DFT results

compound, system, functional, remark, result
a-SiO2 (4.1 F/nm²), "etch step (*O)3SiF + HCl(g) → (*O)2SiClF + *OH (HCl breaking the Si-O back bond), at the Si that starts bonded to F at 1.56, O at 1.61, O at 1.62 and O at 1.64 Å, whose 1.64 Å bond breaks, 1.45 nm² cell", r2SCAN+rVV10, "one edge is a state of the slab's back; one patch of a glass that a learned potential made; one site of one small amorphous model; the surface is metastable, as it has a lower form", "highest occupied level of the slab (before the step, relative to vacuum) -8.84 eV; lowest unoccupied level of the slab (before the step, relative to vacuum) -2.35 eV"
GaN(10-10) surface passivated with one fluorine atom on every top-layer gallium and one hydrogen atom on every top-layer nitrogen, "etch step *Ga + *NH2 + HF(g) → *Ga-F + NH3(g) (HF turning NH2 into NH3; once the site has reacted with 1 HF), 0.99 nm² cell", r2SCAN+rVV10, -, "highest occupied level of the slab (before the step, relative to vacuum) -8.35 eV; lowest unoccupied level of the slab (before the step, relative to vacuum) -5.45 eV; highest occupied level of the slab (after the step, with any gaseous product gone, relative to vacuum) -8.32 eV; lowest unoccupied level of the slab (after the step, with any gaseous product gone, relative to vacuum) -5.46 eV"
β-Si3N4(0001) with 6.0 Si-H and 6.0 NH per nm², "etch step (*N)2(*NH)SiH + HF(g) → (*N)2(*NH)SiF + H2(g) (HF replacing H), 1.50 nm² cell", r2SCAN+rVV10, -, "highest occupied level of the slab (before the step, relative to vacuum) -5.15 eV; lowest unoccupied level of the slab (before the step, relative to vacuum) -0.64 eV; change in the cell's outward dipole (at the transition state, from the surface before the step) -0.19 e Å"
"Si0.5Ge0.5(100)-(2×1), with one Cl on each dimer atom", "etch step (*Si)SiCl3 → *SiCl + SiCl2(g) (SiCl2 leaving; once the site has reacted with 2 HCl), at the Si that starts bonded to Cl at 2.04, Cl at 2.04, Cl at 2.04 and Si at 2.38 Å, whose 2.04 Å bond breaks, whose 2.38 Å bond breaks, 1.22 nm² cell", r2SCAN+rVV10, "includes the strain of a crowded layer; its k-points omit Γ, so the gap may be too wide; one random arrangement of the alloy", "highest occupied level of the slab (before the step, relative to vacuum) -6.26 eV; lowest unoccupied level of the slab (before the step, relative to vacuum) -4.59 eV"
"(001) surface of monoclinic ZrO2, hydroxylated with 7.5 bridging OH per nm²", "reaction O-H* + SiH3(NiPr2) → O-SiH3* + HNiPr2 (first ligand exchange), 1.07 nm² cell", r2SCAN+rVV10, -, "highest occupied level of the slab (before the step, relative to vacuum) -7.09 eV; lowest unoccupied level of the slab (before the step, relative to vacuum) -2.70 eV"
hydroxylated α-Al2O3(0001) surface bearing 15.3 bridging OH per nm², "reaction OH* + H2O2 → OOH* + H2O (surface group's replacement), 1.37 nm² cell", r2SCAN+rVV10, the product isn't quite the equation's, "highest occupied level of the slab (after the step, with any gaseous product gone, relative to vacuum) -5.39 eV; lowest unoccupied level of the slab (after the step, with any gaseous product gone, relative to vacuum) -0.97 eV; change in the cell's outward dipole (after the step, with any gaseous product gone, from the surface before the step) -0.15 e Å"
unpassivated MgO(100) surface, "etch step SOCl2(g) → Cl (on 1 Mg) + SOCl (on 2 Mg and 1 O), with the surface's Mg-O parted (SOCl2 breaking its S-Cl bond), 1.41 nm² cell", r2SCAN+rVV10, -, "highest occupied level of the slab (before the step, relative to vacuum) -5.46 eV; lowest unoccupied level of the slab (before the step, relative to vacuum) -1.39 eV; change in the cell's outward dipole (at the transition state, from the surface before the step) -1.07 e Å"
"Si(110), with one H on each top Si atom", "etch step (*Si)(*SiH)2Si• + SF6(g) → (*Si)(*SiH)2SiF + SF5(g) (the dangling bond taking F from SF6), 1.25 nm² cell", r2SCAN+rVV10, "its k-points omit Γ, so the gap may be too wide", "highest occupied level of the slab (before the step, relative to vacuum) -5.07 eV; lowest unoccupied level of the slab (before the step, relative to vacuum) -3.87 eV; highest occupied level of the slab (after the step, with any gaseous product gone, relative to vacuum) -5.45 eV"
hydrogen-covered AlN(000-1), "reaction GaCl3(g) + H* → GaCl2* + HCl(g) (exchange with a surface group; the molecule's Cl atom bonds to the surface group's H atom, and the rest of the molecule stays on the surface) at a surface N atom, H on three top atoms in four, 1.00 nm² cell", r2SCAN+rVV10, "its k-points omit Γ, so the gap may be too wide", "highest occupied level of the slab (before the step, relative to vacuum) -4.29 eV; lowest unoccupied level of the slab (before the step, relative to vacuum) -0.70 eV; highest occupied level of the slab (after the step, with any gaseous product gone, relative to vacuum) -5.75 eV; lowest unoccupied level of the slab (after the step, with any gaseous product gone, relative to vacuum) -1.89 eV"
bare (0001) surface of hexagonal La2O3, "etch step *La + *OH + HF(g) → *La-F + H2O(g) (HF turning OH into H2O; once the site has reacted with 1 HF), 1.20 nm² cell", r2SCAN+rVV10, -, "highest occupied level of the slab (before the step, relative to vacuum) -5.61 eV; lowest unoccupied level of the slab (before the step, relative to vacuum) -1.33 eV; highest occupied level of the slab (after the step, with any gaseous product gone, relative to vacuum) -5.73 eV; lowest unoccupied level of the slab (after the step, with any gaseous product gone, relative to vacuum) -1.43 eV"
hydrogen-terminated Si(001)-2×1 surface with an in-plane strain of −1.5%, "neutral In atom on Si's site, 2.29 nm² cell", r2SCAN+rVV10, "its k-points omit Γ, so the gap may be too wide", "highest occupied level of the slab (with In in the fourth atomic layer (between the dimer rows), relative to vacuum) -4.86 eV; lowest unoccupied level of the slab (with In in the fourth atomic layer (between the dimer rows), relative to vacuum) -4.73 eV; highest occupied level of the slab (with In in the fourth atomic layer (under a dimer row), relative to vacuum) -4.88 eV; lowest unoccupied level of the slab (with In in the fourth atomic layer (under a dimer row), relative to vacuum) -4.78 eV"
"hydroxylated bixbyite Y2O3(111), with 3.1 bridging OH per nm²", "reaction OH* + N2H4 → NHNH2* + H2O (surface group's replacement), 1.94 nm² cell", r2SCAN+rVV10, -, "highest occupied level of the slab (before the step, relative to vacuum) -5.14 eV; lowest unoccupied level of the slab (before the step, relative to vacuum) -1.28 eV; highest occupied level of the slab (after the step, with any gaseous product gone, relative to vacuum) -4.99 eV; lowest unoccupied level of the slab (after the step, with any gaseous product gone, relative to vacuum) -1.17 eV"